Simulation summary

Crystal, Case, Theory, Result
Cu substituting for one Si atom at a depth of 1.9 Å in Si-terminated NbSi2(10-12), -, rev-vdW-DF2, Cu z-coordinate relative to the top atoms of the clean slab (positive towards vacuum) -2.03 Å; distance of Cu from the ideal lattice position 0.17 Å; distance from the copper atom to its nearest silicon neighbor 2.41 Å; distance from the copper atom to its nearest niobium neighbor 2.65 Å; Cu Bader charge -0.40 e; maximum host-atom displacement Δr_max 0.27 Å
Cu_Rh in Rh(110) (site depth 5.2 Å), -, rev-vdW-DF2, Cu z-coordinate relative to the top atoms of the clean slab (positive towards vacuum) -5.26 Å; distance of Cu from the ideal lattice position 0.03 Å; distance from the copper atom to its nearest rhodium neighbor 2.65 Å; Cu Bader charge 0.22 e; maximum host-atom displacement Δr_max 0.03 Å
one copper atom incorporated on the cobalt sublattice of CoSi at 0.9 Å below the Co/Si-terminated (100) face, -, rev-vdW-DF2, Cu z-coordinate relative to the top atoms of the clean slab (positive towards vacuum) -0.65 Å; distance of Cu from the ideal lattice position 0.22 Å; distance from the copper atom to its nearest silicon neighbor 2.38 Å; distance from the copper atom to its nearest cobalt neighbor 2.64 Å; Cu Bader charge -0.08 e; maximum host-atom displacement Δr_max 0.24 Å
Al/Ru-terminated RuAl(110) with one Ru atom in the outermost plane replaced by Cu, -, rev-vdW-DF2, Cu z-coordinate relative to the top atoms of the clean slab (positive towards vacuum) -0.08 Å; distance of Cu from the ideal lattice position 0.06 Å; distance from the copper atom to its nearest aluminum neighbor 2.58 Å; distance from the copper atom to its nearest ruthenium neighbor 2.91 Å; Cu Bader charge -0.66 e; maximum host-atom displacement Δr_max 0.05 Å
one copper atom incorporated on the nickel sublattice of NiSi at 4.0 Å below the Ni/Si-terminated (111) face, lattice constants ordered b < a < c, rev-vdW-DF2, Cu z-coordinate relative to the top atoms of the clean slab (positive towards vacuum) -3.95 Å; distance of Cu from the ideal lattice position 0.04 Å; distance from the copper atom to its nearest silicon neighbor 2.33 Å; distance from the copper atom to its nearest nickel neighbor 2.63 Å; Cu Bader charge -0.26 e; maximum host-atom displacement Δr_max 0.07 Å
Cu in place of one Si atom 4.5 Å below the Si-terminated IrSi(011) surface, axes b < a < c, rev-vdW-DF2, Cu z-coordinate relative to the top atoms of the clean slab (positive towards vacuum) -4.53 Å; distance of Cu from the ideal lattice position 0.19 Å; distance from the copper atom to its nearest iridium neighbor 2.51 Å; distance from the copper atom to its nearest silicon neighbor 2.57 Å; Cu Bader charge 0.14 e; maximum host-atom displacement Δr_max 0.28 Å